A Ruᵢ center in α-Al₂O₃ (ground-state configuration in each charge state) was studied in DD-r²SCAN (remark: not checked against measurements), where its lowest principal value of the defect elastic dipole, q = +2, Fermi energy at the valence-band maximum (expansion positive) equals 17.0 eV, its second-largest principal value of the elastic dipole tensor Pij at q = +2 with the Fermi level at the valence band edge (positive sign for expansion) equals 17.0 eV and its most positive principal value of the elastic dipole tensor for charge state +2, Fermi level pinned at the VBM (positive for an expansive defect) equals 42.4 eV.

The Fᵢ–S_Si center in Si-I (ground-state configuration in each charge state) was studied in DD-r²SCAN, where its lowest principal value of the defect elastic dipole, q = +1, Fermi energy at the valence-band maximum (expansion positive) equals 0.0 eV, its second-largest principal value of the elastic dipole tensor Pij at q = +1 with the Fermi level at the valence band edge (positive sign for expansion) equals 0.3 eV and its most positive principal value of the elastic dipole tensor for charge state +1, Fermi level pinned at the VBM (positive for an expansive defect) equals 20.8 eV.

A Niᵢ center in 2H-AlN (minimum-energy geometry along the jump path) was studied in r²SCAN (remark: not checked against measurements), where its minimum principal component of the elastic dipole tensor for q = 0 (positive = expansive) equals 14.0 eV, its second-largest principal component of the elastic dipole tensor for charge state 0 (positive if the defect expands the lattice) equals 14.4 eV and its largest principal value of the elastic dipole tensor in charge state 0 (positive for lattice expansion) equals 14.4 eV.

Within DD-r²SCAN, C on O's site next to Si on Ga's site in beta-Ga2O3 (C2/m) (in its lowest form at each charge) (remark: not checked against measurements) is found to have a lowest principal value of the defect elastic dipole, q = -1, Fermi energy at the valence-band maximum (expansion positive) of 1.4 eV, a second-largest principal value of the elastic dipole tensor Pij at q = -1 with the Fermi level at the valence band edge (positive sign for expansion) of 2.9 eV and a most positive principal value of the elastic dipole tensor for charge state -1, Fermi level pinned at the VBM (positive for an expansive defect) of 7.5 eV.

The Hᵢ–C_O center in baddeleyite (O₂Zr) (ground-state configuration in each charge state) was studied in HSE (remark: not checked against measurements), where its lowest principal value of the defect elastic dipole, q = +3, Fermi energy at the valence-band maximum (expansion positive) equals 1.9 eV, its second-largest principal value of the elastic dipole tensor Pij at q = +3 with the Fermi level at the valence band edge (positive sign for expansion) equals 10.9 eV and its most positive principal value of the elastic dipole tensor for charge state +3, Fermi level pinned at the VBM (positive for an expansive defect) equals 17.5 eV.

Within HSE, the V_C–N_C center in diamond (C) (ground-state configuration in each charge state) is found to have a minimum principal component of the elastic dipole tensor for q = 0 (positive = expansive) of -8.0 eV, a second-largest principal component of the elastic dipole tensor for charge state 0 (positive if the defect expands the lattice) of 0.1 eV and a largest principal value of the elastic dipole tensor in charge state 0 (positive for lattice expansion) of 8.9 eV.

Within GGA-PBEsol, the V_Si–Bi_Si center in 4H-CSi (minimum-energy geometry along the jump path) (remark: a rival form or path lies close; the supercell may bias an open shell's anisotropy; not checked against measurements) is found to have a lowest principal value of the defect elastic dipole, q = -2, Fermi energy at the valence-band maximum (expansion positive) of -6.8 eV, a second-largest principal value of the elastic dipole tensor Pij at q = -2 with the Fermi level at the valence band edge (positive sign for expansion) of 10.0 eV and a most positive principal value of the elastic dipole tensor for charge state -2, Fermi level pinned at the VBM (positive for an expansive defect) of 16.2 eV.

Within HSE, a Zn_Hf center in HfO₄Zr (Pc) (alloy with ordered site occupancies, energetically preferred defect structure taken separately for each charge) (remark: not checked against measurements) is found to have a lowest principal value of the defect elastic dipole, q = -2, Fermi energy at the valence-band maximum (expansion positive) of 0.2 eV, a second-largest principal value of the elastic dipole tensor Pij at q = -2 with the Fermi level at the valence band edge (positive sign for expansion) of 5.7 eV and a most positive principal value of the elastic dipole tensor for charge state -2, Fermi level pinned at the VBM (positive for an expansive defect) of 7.8 eV.

The N_O–F_O center in HfO₂ (Pca2₁) (ground-state configuration in each charge state) was studied in DD-r²SCAN (remark: the supercell may bias an open shell's anisotropy; not checked against measurements), where its lowest principal value of the defect elastic dipole, q = +1, Fermi energy at the valence-band maximum (expansion positive) equals 0.3 eV, its second-largest principal value of the elastic dipole tensor Pij at q = +1 with the Fermi level at the valence band edge (positive sign for expansion) equals 3.6 eV and its most positive principal value of the elastic dipole tensor for charge state +1, Fermi level pinned at the VBM (positive for an expansive defect) equals 6.4 eV.

Within r²SCAN, N on O's site next to interstitial H in Cu2O (Pn-3m) (in its lowest form at each charge) (remark: not checked against measurements) is found to have a minimum principal component of the elastic dipole tensor for q = 0 (positive = expansive) of -0.8 eV, a second-largest principal component of the elastic dipole tensor for charge state 0 (positive if the defect expands the lattice) of 0.0 eV and a largest principal value of the elastic dipole tensor in charge state 0 (positive for lattice expansion) of 1.3 eV.

Within DD-r²SCAN, a Hf_Ga center in GaInO₄Zn (P2/m) (ordered cation distribution, stable (not metastable) configuration for each charge state) (remark: not checked against measurements) is found to have a lowest principal value of the defect elastic dipole, q = +1, Fermi energy at the valence-band maximum (expansion positive) of 8.9 eV, a second-largest principal value of the elastic dipole tensor Pij at q = +1 with the Fermi level at the valence band edge (positive sign for expansion) of 9.0 eV and a most positive principal value of the elastic dipole tensor for charge state +1, Fermi level pinned at the VBM (positive for an expansive defect) of 17.1 eV.

Within HSE, a Feᵢ center in quartz (O₂Si) (P3₂21) (ground-state configuration in each charge state) (remark: the supercell may bias an open shell's anisotropy; not checked against measurements) is found to have a lowest principal value of the defect elastic dipole, q = +2, Fermi energy at the valence-band maximum (expansion positive) of -2.3 eV, a second-largest principal value of the elastic dipole tensor Pij at q = +2 with the Fermi level at the valence band edge (positive sign for expansion) of -0.9 eV and a most positive principal value of the elastic dipole tensor for charge state +2, Fermi level pinned at the VBM (positive for an expansive defect) of 4.1 eV.

Interstitial Ir in wurtzite GaN (P63mc) (in its lowest form at each charge) was studied in DD-r²SCAN (remark: not checked against measurements), where its minimum principal component of the elastic dipole tensor for q = 0 (positive = expansive) equals 25.2 eV, its second-largest principal component of the elastic dipole tensor for charge state 0 (positive if the defect expands the lattice) equals 28.9 eV and its largest principal value of the elastic dipole tensor in charge state 0 (positive for lattice expansion) equals 34.6 eV.

Within GGA-PBEsol, a Rh_Sc center in L12 Al₃Sc (Pm3̄m) (remark: not checked against measurements) is found to have a lowest principal value of the force dipole tensor (positive when it dilates the crystal) of -3.7 eV, a median of the three elastic dipole tensor eigenvalues (positive when the crystal tends to expand) of -3.7 eV and a maximum eigenvalue of the elastic dipole tensor Pij (positive = expansive) of 1.1 eV.

The Hᵢ–Si_La center in hexagonal La₂O₃ (P3̄m1) (ground-state configuration in each charge state) was studied in HSE (remark: not checked against measurements), where its minimum principal component of the elastic dipole tensor for q = 0 (positive = expansive) equals -7.6 eV, its second-largest principal component of the elastic dipole tensor for charge state 0 (positive if the defect expands the lattice) equals -5.0 eV and its largest principal value of the elastic dipole tensor in charge state 0 (positive for lattice expansion) equals 4.4 eV.

Within RPBE, vanadium (V, which isn't a vacancy) on Cu's site in θ-CuAl2 (I4/mcm) (remark: not checked against measurements) is found to have a lowest principal value of the force dipole tensor (positive when it dilates the crystal) of 1.8 eV, a median of the three elastic dipole tensor eigenvalues (positive when the crystal tends to expand) of 3.9 eV and a maximum eigenvalue of the elastic dipole tensor Pij (positive = expansive) of 3.9 eV.